Formula & Symmetry & Method & Result & experimental value \\
\hline
LiB (lithium monoboride) & No. 191 & r2SCAN+rVV10 & magnetization M 0.00 μ_B/atom & - \\
LiTi$_{5}$Sn$_{3}$ & No. 189 & DFT-PBE & formation energy from the elements -0.32 eV per atom & - \\
PtCs5Cl3 & P-62m & HSEsol & atomic volume 41.7 Å³ per atom & - \\
Sr3Fe8Ge2As6 & Cmm2 & DFT-r2SCAN & calculated VBM–CBM gap 0.00 eV & - \\
Si$_{5}$O$_{7}$Cl$_{6}$ & No. 5 & DFT-r2SCAN & magnetization M 0.00 μ_B/atom & - \\
ordered In$_{0.5}$Ga$_{0.5}$Te & No. 140 & DFT-PBEsol & magnetization M 0.00 μ_B/atom & - \\
Nb$_{2}$AlC MAX phase & - & DFT-PBE & calculated density 6.36 g/cm^3; energy above the convex hull of competing phases -21 meV per atom; cohesive energy (E$_{coh}$) 6.86 eV per atom; total density of states (TDOS) at E$_{F}$ 0.43 per eV per atom & density = 6.44 g/cm³ (ceramic) \\
Cs2CdTe2 & Ibam & DFT-r2SCAN & magnetization M 0.00 μ_B/atom & - \\
KGaS$_{2}$ (potassium thiogallate) & No. 122 & DFT-PBE & magnetization M 0.00 μ_B/atom & - \\
LiCaC$_{2}$N & No. 36 & DFT-PBEsol & magnetization M 0.00 μ_B/atom & - \\
CsLiMgI4 & I222 & DFT-r2SCAN & calculated minimum vertical gap between the valence and conduction bands 4.71 eV & - \\
LuBiCl$_{6}$ & No. 174 & r2SCAN+rVV10 & atomic volume 24.1 Å³ per atom & - \\